With r²SCAN, we obtain for amorphous LaAlO<sub>3</sub> with one added Ni atom (charge 0, mean over cells' lowest sites) (remark: a learned potential made the glass) a Bader charge of Ni of 0.05 e and a net spin moment of 0.0 μB.

Calculations on Ni replacing N (NiN) in tetragonal Ti<sub>2</sub>CN (space group I4<sub>1</sub>/amd, #141) (an ordered alloy) with r²SCAN yield a Bader charge of Ni of -1.05 e, a magnetic moment of Ni of 0 μB, a relaxation volume of 9.3 Å³ and a shortest Ni-Ti distance of 2.29 Å.

Calculations on vacancy-assisted Ni migration in cubic ruthenium monosilicide (space group Pm-3m, #221) (on Ru's site, paired with a vacancy of Ru) with r²SCAN yield a Bader charge of Ni (at the transition state) of -0.36 e, a magnetic moment of Ni (at the transition state) of 0 μB, a relaxation volume (at the transition state) of 0.3 Å³, a shortest Ni-Si distance (at the transition state) of 2.39 Å and a shortest Ni-Ru distance (at the transition state) of 2.77 Å.

Calculations on Ni migration by the vacancy mechanism in MoC (space group P-6m2) (on C's site, paired with a vacancy of C) with r²SCAN yield a Bader charge of Ni (in the lowest state) of -0.49 e, a magnetic moment of Ni (in the lowest state) of 0 μB, a relaxation volume (in the lowest state) of 7.5 Å³, a shortest Ni-Mo distance (in the lowest state) of 2.29 Å and a shortest Ni-C distance (in the lowest state) of 2.82 Å.